DFT results

According to RPBE + Boltzmann transport, CaCu5-type YCu5 in P6/mmm (remark: the same calculation in r2SCAN missed its lab check) has an EMFP at 295 K, ∥ a (ρλ product / phonon-limited resistivity) of 10.2 nm, an electron mean free path λ along c at 295 K, from the ρλ product and the phonon-limited resistivity of 10.6 nm, a current-weighted electron mean free path along the a axis at 295 K of 10.8 nm and a c-axis electron mean free path at 295 K (current-weighted average) of 11.1 nm.